First-principles data

crystal  case  functional  remark  ¹⁷O C_Q [MHz]  EFG asymmetry parameter η
amorphous InGaZnO4  O atom (bonded to 1 In and 3 Zn; to 1 Ga and 3 Zn without the defect; 3.41 Å from the defect) at interstitial H (charge -1; as a hydroxyl; nearest metals Ga at 2.2 Å, Zn at 2.3 Å, Ga at 2.7 Å, Ga at 2.7 Å and In at 3.0 Å)  r²SCAN  such values missed their lab check; a learned potential made the glass; metals trap two of the electrons, and in HSE06 such forms are almost never as stable as charge +1  -2.75  0.52